Computed values

When a ferroelectric o-phase (Pca21) Hf0.5Zr0.5O2 (001) layer between two grounded W (110) contacts (8 cation planes thick, ordered alloy, bcc W strained to fit the film, abrupt single-domain model, polarization counted from cubic fluorite, with Mo in place of all the outermost cations and 1 O added for each outermost cation at its top interface, polarized away from the top interface, planes counted from the interface that the polarization points away from) is calculated with r2SCAN+rVV10 (remark: not checked against measurements), the plane-resolved DOS at E = EF in cation plane no. 1 is 1.9 per eV per cation, the plane-resolved DOS at E = EF in cation plane no. 2 is 0.056 per eV per cation, the plane-resolved DOS at E = EF in cation plane no. 3 is 0.0031 per eV per cation, the plane-resolved DOS at E = EF in cation plane no. 4 is 0.00022 per eV per cation, the plane-resolved DOS at E = EF in cation plane no. 5 is 6e-05 per eV per cation and the plane-resolved DOS at E = EF in cation plane no. 6 is 0.00059 per eV per cation. We ran r2SCAN + one-dimensional multiphonon theory with HSE06 coupling on the vacancy–B complex (V_N–B_Si) in β-trisilicon tetranitride (#176) (3-fold Si-coordinated N site, mean distance 1.73 Å, total magnetic moment 1 μB for q = -1 and 0 μB for q = -2) (remark: one charge is never the lowest (negative U); the pair isn't bound at some charges; the carrier changes its orbital on the way; one vibration describes it poorly; such values missed their lab check badly, and real capture can be far faster) and found that its direct nonradiative multiphonon electron capture cross section at T = 300 K, initial charge state -1 is 1.6e-23 cm². When an O atom (bonded to 4 In at 2.11 to 2.28 Å) (the higher in coupling of 2 such) in amorphous In-Zn oxide (In:Zn = 2:1) (defect-free, quenched sample 4) is calculated with r2SCAN with semicore states (remark: such values missed their lab check; a learned potential made the glass), the electric quadrupole coupling constant C_Q of the O-17 nucleus is 1.94 MHz. We ran BEEF-vdW + harmonic transition-state theory on rescaled rev-vdW-DF2 geometries and vibrations on out-diffusion of fluorine at the stepped (321) surface of molybdenum (F overlayer of areal density 10.8 nm⁻² (6 atoms per cell), most weakly held atom rising from its optimal site 2.15 to 4.3 Å beneath the surface to its optimal site no more than 2.15 Å beneath it, remainder left adsorbed) (remark: not checked against measurements) and found that its decimal logarithm of the rate constant k in reciprocal seconds at 200 °C is 10.3, its decimal logarithm of the rate constant k in reciprocal seconds at 300 °C is 10.8 and its decimal logarithm of the rate constant k in reciprocal seconds at 400 °C is 11.1. We ran r2SCAN+rVV10 on polar orthorhombic HfO2 (space group 29) with cation-site La at 6.25% and compensating O vacancies on 1.56% of the O sublattice ((111)-oriented film at +3% epitaxial strain, biaxial, one Hf30La2O63 special quasirandom structure, uniform switching through the Pbcm phase, oxygen ions passing through the cation planes) and found that its transition-state cell volume normalised by the number of cation sites is 34.34 Å³ and its calculated band gap (at the transition state) is 4.06 eV. When the bimolecular oxidative-addition reaction between Ni(CO)3(g) and Cl2(g) producing NiCl2(CO)3(g) is calculated with PW6B95-D3(BJ)//ωB97X-D3(BJ) (remark: the same calculation in ωB97M-V missed its lab check on transition metals' reaction enthalpies), the ΔH of reaction at 298 K is -177.6 kJ/mol. When one N2 molecule in Sc2O3 with an amorphous structure (at rest in the lowest-energy site of one cell, centered 0.87 Å from the nearest atom of the pristine glass, shortest contact N–Sc 2.30 Å) is calculated with r2SCAN+rVV10 (remark: a learned potential made the glass; bonds of the glass change; for the intact gas, which may also react with the glass), the QTAIM charge of the molecule is -0.20 e, the internuclear distance of the molecule's bond is 1.115 angstrom, the maximum displacement magnitude among the glass matrix atoms is 1.76 angstrom, the deformation energy of the glass is 1.10 eV and the residual deformation energy of the host after guest removal is 0.20 eV. We ran harmonic transition-state theory on RPBE//rev-vdW-DF2 on the reaction Rh(MeCp)(chd)* → Rh(cyclo[CH2CHCHCHCHCH])(MeCp)* + H* on Rh(111) precovered with 7.6 CO per nm² (1.57 nm² cell, chd: 1,3-cyclohexadiene) (remark: the barrier may be too high, as the path starts above the reactants' lowest state; any barrier to entering the layer is left out; may be too fast, as any rise to the separated fragments isn't counted) and found that its log₁₀ of the reaction probability per gas-surface collision at 300 °C, without blocking by the layer is -13.6. We ran PBEsol at r2SCAN's lattice on a vacancy of Zr next to interstitial H in ZrSiO4 (I41/amd) (charge -1, C1 symmetry, local vibrational mode: the highest of 3, mainly a stretch of O-H) and found that its harmonic vibrational frequency is 3313 cm^-1. We ran ωB97M-V//r2SCAN+rVV10 on the reaction Mg* + 2 F* + Hdmae(g) → Mg vacancy + MgF(dmae)(g) + HF(g) (dmae = 2-dimethylaminoethoxide) at a top Mg atom (originally bonded to 5 F) on (110) surface of MgF2 (surface unit cell of 1.58 nm²) (remark: r2SCAN+rVV10 missed its lab check on which materials etch) and found that its overall ΔE per removed atom is 5.79 eV. We ran r2SCAN+rVV10 on the band of the antisymmetric deformation of CH3 bonded to N (12 modes per cell) at the reacting site after the step Hf-O-H* + Hf(NMe2)4 → Hf-O-Hf(NMe2)3* + HNMe2 (earlier: HfCl4 binds at O-H and loses Cl as HCl, then H2O replaces the grafted group's Cl with OH, releasing HCl (three times)) on hydroxylated (101) face of α-cristobalite SiO2 with 4.9 OH nm⁻² present as single silanols (1.6 nm² supercell) (remark: not checked against measurements; the product may have lower forms) and found that its out-of-plane IR intensity per cell is 28 km/mol. We ran DFT-HSE06 on interstitial H near the interface of Al2O3 on cation-terminated In0.5Ga0.5As(001) (0.4 Å into the amorphous Al2O3 from interface 1, the upper cation-terminated (001) face of In0.5Ga0.5As against Al2O3, bonded to 1 O at charge +1, bonded to 1 In at charge -1, Fermi level at the VBM of In0.5Ga0.5As, against H2 molecules) (remark: one site in one model; the H stays a proton, with its electrons on the stack's own atoms; a charge may be bound only by the small cell; not checked against measurements) and found that its formation energy for a defect charge of 0 is 0.78 eV. When an O atom (bonded to 1 In and 3 Ga; 2.95 Å from the defect) at an O vacancy holding two H (charge +2; as one H on metal and a hydroxyl; the missing O was bonded to 1 In, 2 Ga and 1 Zn; nearest metals Ga at 1.8 Å, Ga at 2.3 Å, In at 2.4 Å, Zn at 2.8 Å and Ga at 3.4 Å) in amorphous multicomponent oxide with In, Ga and Zn cations in a mole ratio of 2:3:1 is calculated with LAK on r2SCAN geometries (remark: such values missed their lab check; a learned potential made the glass), the electric quadrupole coupling constant C_Q of the O-17 nucleus is 2.87 MHz. When one NO molecule on free-standing monolayer h-BN with a ten-atom hole (two fused rings) whose 8 rim atoms each carry one H (the relaxed defect's two sides differ, and one is called the upper) is calculated with transition-state theory on r2SCAN+rVV10 (remark: not checked against measurements; rough, by a factor of ten or more; no tunnelling), the log10(k/s⁻¹) for crossing the permeation barrier, per pore, from the gas at 1 bar and 25 °C is 4.4, the log10 of the pre-exponential factor in s⁻¹ for permeation per pore from the gas at 1 bar and 25 °C is 5.4, the log10(k/s⁻¹) for crossing the permeation barrier, per pore, from the gas at 1 bar and 400 °C is 5.5 and the log10 of the pre-exponential factor in s⁻¹ for permeation per pore from the gas at 1 bar and 400 °C is 5.9. We ran r2SCAN on HSE06 geometries on the Li–Ga complex (Li_Al–Ga_Al) in wurtzite aluminium nitride (#186) (charge -1, spin 1/2, about Cs symmetry, nucleus: Li with 4 N at 1.95 to 2.36 Å, part of the defect, 2.36 Å from the atom with the most spin) and found that its ⁷Li Fermi contact coupling A_iso is -6.24 MHz, its axial component b of the ⁷Li hyperfine tensor (A∥ = A_iso + 2b) is 2.27 MHz, its quadrupole coupling constant χ(⁷Li) is -0.40 MHz and its spin density integrated over the atom's Voronoi cell is 0.016 electrons. When polar orthorhombic Hf0.25Zr0.75O2 (space group 29) with cation-site La at 12.5% and compensating O vacancies on 3.12% of the O sublattice (fully relaxed, one Zr21Hf7La4O62 SQS, uniform shift-across (SA) switching path through Pbcm, O passing through the cation planes) is calculated with r2SCAN+rVV10 (remark: the polar phase is strongly distorted; includes an atom's hop to another site), the transition-state cell volume normalised by the number of cation sites is 34.64 Å³ and the calculated band gap (at the transition state) is 3.60 eV. When the gas-phase ligand-exchange reaction AlH(CH3)2 + GeH4 → AlH2(CH3) + GeH3CH3 is calculated with ωB97M-V//ωB97X-D3(BJ) (remark: not checked against measurements), the H(TS) − H(separated reactants) at 298 K on the singlet (S = 0) surface is 113.4 kJ/mol. We ran rev-vdW-DF2 on Zn/Si(100)-p(2×2) (single adatom, clean surface with buckled dimers) (unreacted with the surface) (remark: the same calculation in r2SCAN+rVV10 missed its lab check) and found that its atomic binding energy to the surface, referenced to the atom in vacuum (positive if bound) is 1.07 eV. We ran PBE0-D3(BJ)/SMD//B3LYP-D4 on Si-H cleavage by OH⁻(aq) in SiH(SiH3)F-H (cluster model for Si) (associative pathway, 3 additional explicit waters, etchant concentration 1 mol/L) (remark: this method missed its lab check; no saddle was found, so a constrained structure stands in for it) and found that its G_rel of the Si–O bond-forming, H-transfer transition state TS1 (25 °C, zero at separated reactants) is 30.0 kJ/mol and its ΔG(isolated reactants → transition state 2) for cleavage of the Si–H bond at 25 °C is 18.2 kJ/mol. We ran DFT-r2SCAN on α-In2Se3-type Al2SeTe2 QL, atomic order Se-Al-Te-Al-Te (bottom first) (also polar but AbBaC-stacked, fixed at the polar form's lattice parameter, the polar form having its fourfold metal underneath) (remark: not checked against measurements) and found that its energy relative to the polar phase is -9.62 meV per 5-atom cell. When Ag on Zr's site in monoclinic ZrO2 (P21/c) is calculated with DFT-r2SCAN, the Bader charge of the Ag atom in charge state +1 is 1.24 e. We ran ωB97M-V/C-PCM//B3LYP-D4 on the cleavage by OH⁻ with N(CH3)4⁺ of the Si–N bond of Si(OSiH3)(NH2)2–NHSiH3, a silicon oxynitride cluster, in aqueous medium (3 extra explicit H2O, [preassociated etchant] = 1 M, associative mechanism) (remark: this method missed its lab check; the change with temperature is unreliable; probably overstates the barrier, as another protonated group would leave first; ωB97M-V's Si-N barriers are far below those from measured etch rates) and found that its decadic logarithm of the Eyring–Polanyi rate per bond in s⁻¹ at 80 °C with the pre-formed etchant complex at 1 mol dm⁻³ is 2.6. We ran rev-vdW-DF2 on the reaction Ir(EtCp)(CO)2* → Ir(cyclo[C(CHCH3)CHCHCHCH])(CO)2* + H* on Ir(111) precovered with 5.6 CO per nm² (1.61 nm² surface supercell) (remark: this method missed its lab check on clean surfaces' barriers; any barrier to entering the layer is left out) and found that its transition-state energy referenced to the vapour-phase reactant is -1.92 eV. We ran HISS on hydrogen interstitial (H_i) in amorphous In-Si oxide with In:Si = 5:1 (155-atom model no. 3, EF = E_CBM, chemical potential from ½H2) (remark: a learned potential made the glass; not checked against measurements; includes a lasting rearrangement of the glass) and found that its energy of formation at the most favourable site as a hydroxyl group with two neighbouring trapped electrons (charge -1) is -0.64 eV. When K migration by the vacancy mechanism in RuAl (Pm-3m) (on Al's site, paired with a vacancy of Al) is calculated with PBEsol on r2SCAN geometries (remark: not checked against measurements; a structure wasn't relaxed in its final electronic state; the vacancy wasn't relaxed in its final electronic state; in the lowest pair an atom of Ru has filled the Al vacancy and left its own site empty), the Eb(solute–vacancy), with Eb > 0 for attraction is 1.48 eV. We ran PBEsol ΔSCF on HSE06 geometries on a Zr atom (bonded to 6 O at 2.04 to 2.30 Å and 1 Si at 2.76 Å; 2.1 Å from the defect's centre; 1.3 Å into the orthorhombic Hf0.5Zr0.5O2 from the interface) at an O vacancy (charge -2; 0.4 Å into the orthorhombic Hf0.5Zr0.5O2 from the interface) in a stack of orthorhombic Hf0.5Zr0.5O2(100) film on an amorphous SiO2 substrate (remark: atoms' shifts narrowly missed their lab check; one small model of the interface; the alloy is an ordered stand-in) and found that its XPS binding-energy shift of Zr 3d from the same atom's defect-free value is -1.69 eV, its Zr 3d ΔBE, initial-state part (with defect minus without, same atom) is -1.14 eV and its contribution of final-state screening to the zirconium 3d XPS shift compared with the same atom without the defect is -0.55 eV. When Re on Ga's site in InGaZnO4 (P2/m) (Ga and Zn ordered in rows, charge +2, spin 1, about Cs symmetry, nucleus: Re with 5 O at 1.81 to 2.10 Å, part of the defect and with the most spin) is calculated with DFT-HSE06, the spin density integrated over the atom's Voronoi cell is 1.434 electrons, the local s-channel spin population (PAW-sphere projection) is 0.014 electrons, the integrated p spin density inside the atomic PAW sphere is 0.006 electrons and the integrated d spin density inside the atomic PAW sphere is 1.476 electrons. We ran rev-vdW-DF2 on an ordered monolayer of the thiol C4H10S (R-SH → RS* + ½ H2, R = butyl) on unmodified rhenium (0001) (coverage 5.08 molecules nm⁻², 1 per surface cell) (remark: not checked against measurements) and found that its reaction energy per molecule relative to the uncoated surface and gas-phase molecules (negative = favorable) is -2.23 eV, its monolayer formation energy per unit area from the uncoated surface and the gas (negative if favourable) is -11.3 eV/nm² and its WF of the uncoated surface is 5.28 eV. When 2H-MoSe2 (P63/mmc) with Zr on 4.17% of the Mo sites (6.7×10²⁰ cm⁻³) (bulk layered crystal, periodic array of neutral dopants, at the undoped r2SCAN+rVV10 lattice, no spin-orbit coupling) is calculated with r2SCAN on r2SCAN+rVV10 geometries (remark: not checked against measurements), the depth of EF below the valence-band edge for rigid undoped-host bands with the same hole count is 0.402 eV and the Fermi-level density of states N(EF) for the same number of holes in rigid host bands is 8.7e+21 per eV per cm³. We ran LC-ωPBE-D3(BJ)/SMD//B3LYP-D4 with no outer waters on the aqueous equilibrium [ZnBr(H2O)5]⁺ + Br⁻ ⇌ [ZnBr2(H2O)2] + 3 H2O (remark: the same calculation in ωB97M-V/SMD missed its lab check; the method's mean absolute error on like measurements is 10.4 log units) and found that its log10 of the association constant at 25 °C is 11.9. When the reaction NiCp(NO)* → Ni(cyclo[CCHCHCHCH])(NO)* + H* on Al-terminated Ni2Al3(10-11) is calculated with harmonic transition-state theory on r2SCAN+rVV10//rev-vdW-DF2 (remark: the same calculation in rev-vdW-DF2 missed its lab check on barriers; it probably has a faster way to split; only an estimate, as no saddle converged; further bonds break past the saddle), the log10 of the forward rate coefficient in s⁻¹ at 200 °C is 10.5, the log10 of the forward rate coefficient in s⁻¹ at 300 °C is 11.0, the log10 of the forward rate coefficient in s⁻¹ at 400 °C is 11.4, the lg(k_rev/s⁻¹) at 300 °C, site-normalised, unit coverages is 9.8 and the reactive sticking coefficient at 300 °C (log10) is 0.0. We ran r2SCAN on HSE06 geometries on substitutional Co in cubic diamond (carbon) (charge 0, spin 1/2, about C2v symmetry, nucleus: C with 4 C at 1.52 to 1.56 Å, 2.48 Å from the atom with the most spin, mean of 4 alike) (remark: in a test radical the isotropic part was over 25% off the all-electron value) and found that its isotropic ¹³C hyperfine coupling constant is -7.98 MHz and its ¹³C anisotropic hyperfine parameter b (A∥ = a + 2b) is 0.57 MHz.